First-principles data

Q: What does PBE+U give for AgAuV2O4 (space group Ama2)?
A: The magnetic moment per atom is 0.00 μB/atom.